Simulation summary

compound & symmetry & system & theory & remark & result \\
\hline
amorphous TiO2 with 4.1 OH per nm² & - & H2 adsorbed on a full inhibitor layer of 3-hexyne (bound by hexyne + H* → C6H11*; 2.7 per nm²), 1.46 nm² cell & transition-state theory on optB88-vdW//r²SCAN+rVV10 & r2SCAN+rVV10 missed its lab check on layers' densities and losses; one patch of a glass that a learned potential made & Arrhenius activation energy of molecular desorption (250 °C) 0.01 eV; log10 of the rate constant of molecular desorption in s⁻¹ (150 °C) 12.6; log10 of the rate constant of molecular desorption in s⁻¹ (250 °C) 12.6; log10 of the rate constant of molecular desorption in s⁻¹ (350 °C) 12.6; log10 of the rate constant of molecular desorption in s⁻¹ (450 °C) 12.6 \\
CH$_3$CH* + O* -> CH$_3$C* + OH* on Ir (211) & - & - & harmonic transition-state theory on RPBE//rev-vdW-DF2 & - & log10 of the forward rate constant in s⁻¹ (200 °C, per site at unit coverages) -8.6; log10 of the forward rate constant in s⁻¹ (300 °C, per site at unit coverages) -4.9; log10 of the forward rate constant in s⁻¹ (400 °C, per site at unit coverages) -2.3; log10 of the backward rate constant in s⁻¹ (300 °C, per site at unit coverages) -6.1 \\
diamond cubic Si & - & scandium interstitial defect ($\mathrm{Sc_{i}}$), spin magnetic moments of 0 and 1 μB in charge states +3 and +2, respectively & HSE06 + one-dimensional multiphonon theory & other routes probably dominate; such values missed their lab check badly, and real capture can be far faster & direct multiphonon capture cross-section at 300 K (hole capture at charge +2) 4.2e-20 cm²; direct multiphonon capture cross-section at 150 K (hole capture at charge +2) 6.7e-21 cm²; direct multiphonon capture cross-section at 450 K (hole capture at charge +2) 9.2e-20 cm²; direct multiphonon capture coefficient at 300 K (hole capture at charge +2) 6.6e-13 cm³/s; activation energy of the capture cross-section near 300 K (hole capture at charge +2) 0.06 eV \\
4H-CSi & - & nitrogen–nitrogen complex ($\mathrm{N_{i}}$–$\mathrm{N_{i}}$), 4H polytype, charge -2, Cs symmetry, local vibrational mode: the highest of 6 found about its light atoms & DFT (r2SCAN) & further local modes may be missing & isotope shift of the harmonic wavenumber (¹⁵N in place of ¹⁴N at both of the defect's N) -27.6 cm-1; isotope shift of the harmonic wavenumber (¹³C in place of ¹²C at a C 1.44 Å from the defect's N) -12.0 cm-1 \\
bixbyite In2O3 & Ia-3 & interstitial Li, charge +1, no free-carrier scattering, 1e20 defects/cm³ & PBEsol (partly with r²SCAN force constants) + T-matrix and Boltzmann transport & the same calculation in r2SCAN missed its lab check on dopants that give free carriers; the defect's scattering is probably a little low & mean phonon-defect scattering rate from the force-constant change alone (0.5 THz) 0.0098 ns⁻¹; mean phonon-defect scattering rate from the force-constant change alone (1 THz) 0.17 ns⁻¹; mean phonon-defect scattering rate from the force-constant change alone (1.5 THz) 1.0 ns⁻¹; mean phonon-defect scattering rate from the force-constant change alone (2 THz) 4.0 ns⁻¹; mean phonon-defect scattering rate from the force-constant change alone (3 THz) 47 ns⁻¹; mean phonon-defect scattering rate from the force-constant change alone (4 THz) 46 ns⁻¹ \\
the reaction CH3C(CH)CC(CH)CH3* → CH3C(C)CC(CH)CH3* + H* on Ru(10-11) & - & - & harmonic transition-state theory on RPBE//rev-vdW-DF2 & - & log10 of the forward rate constant in s⁻¹ (200 °C) 7.4; log10 of the forward rate constant in s⁻¹ (300 °C) 8.5; log10 of the forward rate constant in s⁻¹ (400 °C) 9.3; log10 of the backward rate constant in s⁻¹ (300 °C, per site at unit coverages) 5.2 \\
amorphous MoO$_3$, OH coverage 4.1 nm⁻² (native MoOx model) & - & reaction [C2H3O2]* + Hf(NMe2)4 → NMe2* + [C2H3O2]Hf(NMe2)3* (Hf(NMe2)4 = tetrakis(dimethylamido)hafnium) at a full inhibitor layer of acetic acid (bound by AcOH + OH* → C2H3O2* + H2O; 4.1 per nm²), A = 1.46 nm², P = 10 Pa & transition-state theory on r²SCAN+rVV10 & not checked against measurements; a lower path may exist; a structure isn't fully relaxed; from a constrained structure, not a true saddle; includes a rearrangement of the surface; one patch of a glass that a learned potential made; the product can fall back, so it assumes a further step that takes 1 s; the reference layer relaxed to a lower form; with estimated vibrations & log10 of the net rate per site in s⁻¹, ignoring competing reactions (150 °C) -4.1; log10 of the net rate per site in s⁻¹, ignoring competing reactions (250 °C) -4.5; log10 of the net rate per site in s⁻¹, ignoring competing reactions (350 °C) -6.4 \\
lone Ru adatom on the Ga-alloyed Mo(110) surface, with Ga in 25% of top-layer sites & - & - & transition-state theory on PBEsol with r²SCAN+rVV10's prefactor & not checked against measurements; the added element's arrangement is assumed; the prefactor is assumed, and may be tenfold off & rate per path of exchange with a surface atom (25 °C) 0.024 s⁻¹; rate per path of exchange with a surface atom (100 °C) 14 s⁻¹; rate per path of exchange with a surface atom (250 °C) 21000 s⁻¹; rate per path of exchange with a surface atom (400 °C) 1.2e+06 s⁻¹ \\
polar orthorhombic (Pca21) HfO2 with Al on 6.25% of the cation sites and compensating vacancies on 1.56% of the O sites & - & (111) film at -1% biaxial strain, one quasi-random Hf30Al2O63 cell, uniform polarization reversal with the polar and spacer layers swapping roles & r²SCAN+rVV10 & - & mean travel of the anions relative to the cations 0.467 Å; effective charge of an anion over its travel -1.95 e \\
Sm-doped polar orthorhombic Hf$_{0.5}$Zr$_{0.5}$O$_2$ (Pca2₁) with Sm on 18.8% of cation sites and charge-compensating vacancies on 4.69% of O sites & - & fully relaxed Hf$_{13}$Zr$_{13}$Sm$_6$O$_{61}$ supercell, one special quasi-random structure & r²SCAN+rVV10 & not checked against measurements; the polar phase is strongly distorted; a more distorted form of the stress-free polar phase is lower & mean optical permittivity 4.72 \\
alpha-quartz O$_2$Si & P3$_2$21, trigonal & beryllium atom occupying a silicon lattice site (BeSi), spin magnetic moments of 1 and 0 μB in charge states +1 and 0, respectively & DD-r²SCAN & the same atoms are lower as another defect; the spin is unsure; such values missed their lab check & vertical emission energy if radiative (electron capture at charge +1) 6.49 eV; vertical photoionization energy (electron release from charge 0) 9.86 eV; vertical emission energy if radiative (hole capture at charge 0) 0.72 eV; vertical photoionization energy (hole release from charge +1) 4.09 eV \\
CaHfO$_3$ perovskite & - & monodomain P-1 phase under 0% (110) epitaxial strain, pseudocubic axes chosen so that a ≤ b, 0 K, lattice vectors fixed & DFT (PBEsol) & not checked against measurements & mean static permittivity 32.5; static permittivity normal to the film 36.9; static permittivity along a 45.6; static permittivity along b 26.2; static permittivity along c 25.9 \\
uncovered (110) face of tantalum & - & S atom (in C2H5S; bonded to C, and to 4 Ta of the surface) of reacted EtSH (split into C2H5S (on Ta) and H (on Ta)), coverage 0.81 × 10¹⁴ cm⁻² & r²SCAN+rVV10 & other products may be lower & bond length S-C 1.85 Å; shortest bond length S-Ta (to the surface) 2.42 Å; longest bond length S-Ta (to the surface) 2.75 Å; height above the adsorbate-free surface's top heavy atom 1.6 Å \\
amorphous HfO$_2$ with 6.7 F per nm², with adsorbed SiCl$_4$ & - & coverage 0.84 per nm², reacted: split into SiCl3 (on O) and Cl (on Hf), 1 Si-Cl bond opened & ωB97M-V//r²SCAN+rVV10 & not checked against measurements; one small patch, and a learned potential made the glass; the surface is metastable, as it has a lower form; other products may be lower & reactive adsorption energy from the gas (negative if exothermic) -1.49 eV \\
gaseous ZnCl(NMe2) & - & name: chloro(dimethylamido)zinc & ωB97M-V//ωB97X-D3(BJ) & - & Zn 4s share of the extra electron's orbital in the relaxed anion 53 %; Cl 3p share of the extra electron's orbital in the relaxed anion 9 %; N 2p share of the extra electron's orbital in the relaxed anion 6 %; N 2s share of the extra electron's orbital in the relaxed anion 4 %; share of the extra electron's orbital in the relaxed anion that lies outside the free atoms' occupied shells 23 %; root-mean-square radius of the extra electron's orbital in the relaxed anion 2.1 Å \\
gas-phase dissociative electron attachment e⁻ + Si(nBu)Cl3 → Si(nBu)Cl2⁻ + Cl & - & - & r²SCAN-D4//ωB97X-D3(BJ) & not checked against measurements & thermochemical threshold energy at 0 K 2.67 eV \\